Crystal	Case	Method	Remark	C_Q (e²qQ/h) of ¹⁷O [MHz]
amorphous InGaZnO4 with a low mass density of 4.75 g cm⁻³	O atom (bonded to 1 In and 2 Ga at 1.82 to 2.35 Å), defect-free, quenched sample 8	LAK on r2SCAN geometries	such values missed their lab check; a learned potential made the glass	4.48